Within HSE06 hybrid DFT, Ba2ZnGe [Fm-3m, #225] (fixed Ba2ZnSn cell) is found to have a lowest optical phonon at the zone centre (negative if imaginary) of 53.62 cm⁻¹.

InGaAl2N4 [R-3m, #166] (under an applied pressure of 10 GPa) was studied in r2SCAN meta-GGA, where its calculated band gap equals 3.04 eV.

Li2ThGeSe3S [Pm, #6] was studied in HSE06 hybrid DFT, where its calculated band gap equals 1.73 eV.

Within PET-OMAD-S (machine-learned potential), Ga2AlPAs2 [Cm, #8] is found to have a bulk modulus of 70 GPa.